When zinc-blende CdS [F-43m] is calculated with GGA-PBEsol, the directional harmonic mean hole mass ⟨1/mh*⟩⁻¹ is 0.272 m₀ and the highest Gamma-point phonon wavenumber of the calculated cell is 295.6 1/cm. Measurements on CdS (P63mc) find a hole mass of 0.8 m_e (density-of-states).
When the Ga4AlAs5(010) surface [Cm] (8.0 Å thick) is calculated with DFT-LDA, the valence band maximum below the vacuum level is 5.24 eV.